DFT results

| formula | symmetry | case | theory | remark | average outward movement of the atoms coordinating the defect site [Å] | max. displacement of host atoms [Å] |
|---|---|---|---|---|---|---|
| Nb6WZn | I4/mmm | neutral W antisite on the Zn site (W(Zn)), supercell of 32 atoms | r2SCAN | - | -0.024 | 0.059 |
| MnCo4Ga3 | Pmmm | neutral vacant Ga site (Va(Ga)) (8-fold site), supercell of 32 atoms | r2SCAN | - | -0.112 | 0.160 |
| PtCuZn3Sn2 | P63/mmc | neutral Sn vacancy, 42-atom cell | r2SCAN | - | -0.200 | 0.647 |
| titanium orthosilicate | P-42_1m | neutral Ti antisite on the Si site (Ti(Si)), supercell of 48 atoms | HSE06 | - | 0.122 | 0.151 |
| CrNi3 | P4/mmm | neutral vacant Ni site (Va(Ni)) (next to 12 Ni), supercell of 36 atoms | r2SCAN | - | -0.020 | 0.030 |
| Al4P3As | Amm2 | neutral vacant As site (Va(As)), supercell of 32 atoms | r2SCAN | - | -0.161 | 0.420 |
| La3Zn8In3 | C2/m | neutral La antisite on the In site (La(In)) (8-fold site), supercell of 28 atoms | r2SCAN | - | 0.105 | 0.235 |
| NaBa2Ta3O9 | P-3m1 | neutral vacant Ba site (Va(Ba)), supercell of 30 atoms | r2SCAN | - | 0.019 | 0.248 |
| Ga2B3P5 | Imm2 | neutral vacant P site (Va(P)) (next to 3 B), supercell of 30 atoms | r2SCAN | - | 0.129 | 2.370 |
| Sn2Ge11Si3 | Pm | neutral Si vacancy (next to 1 Ge, 1 Si and 2 Sn), 32-atom cell | r2SCAN | - | -0.289 | 0.455 |
| HfPdZn4 | P4/mmm | neutral vacant Zn site (Va(Zn)) (13-fold site), supercell of 24 atoms | r2SCAN | - | -0.051 | 0.218 |
| MgPd2Ga | P4/mmm | neutral Ga-on-Pd antisite, 32-atom cell | r2SCAN | - | 0.022 | 0.085 |
| Pd5AuIn2 | I4/mmm | neutral Pd vacancy (next to 4 In and 8 Pd), 32-atom cell | r2SCAN | - | -0.028 | 0.046 |
| WTi7Si5Ge3 | Pm | neutral vacant Si site (Va(Si)) (site 2 of 5), supercell of 32 atoms | PBEsol | - | -0.024 | 0.298 |
| Sn5Ge5Si6 | P3m1 | neutral Si vacancy (site 3 of 6), 48-atom cell | r2SCAN | - | -0.468 | 2.089 |
| ScAu2Al | Fm-3m | neutral vacant Au site (Va(Au)), supercell of 32 atoms | r2SCAN | - | -0.036 | 0.104 |
| Ga4N3As | Pm | neutral Ga antisite on the As site (Ga(As)), supercell of 32 atoms | r2SCAN | - | -0.007 | 0.328 |
| Nb2Pt9Au | P4/mmm | neutral Pt antisite on the Nb site (Pt(Nb)), supercell of 24 atoms | r2SCAN | - | 0.024 | 0.103 |
| Pd6B | C2/c | neutral B vacancy, 42-atom cell | r2SCAN | - | -0.074 | 0.079 |
| Ta2Rh5Ni | Pbam | neutral vacant Ni site (Va(Ni)), supercell of 32 atoms | r2SCAN | - | -0.018 | 0.061 |
| Ba2PdSn3 | Fmmm | neutral Ba vacancy (next to 4 Pd and 8 Sn), 24-atom cell | r2SCAN | - | -0.001 | 0.137 |
| Hf6CuZn5 | C2/m | neutral Hf vacancy (next to 1 Cu and 7 Zn), 24-atom cell | r2SCAN | - | -0.371 | 0.486 |
| TiCo2Cu | P4/mmm | neutral Co antisite on the Ti site (Co(Ti)), supercell of 32 atoms | r2SCAN | doubtful | -0.037 | 0.059 |
| FeAgCuO4 | Imma | neutral Fe antisite on the Ag site (Fe(Ag)), supercell of 28 atoms | PBEsol | - | -0.239 | 0.250 |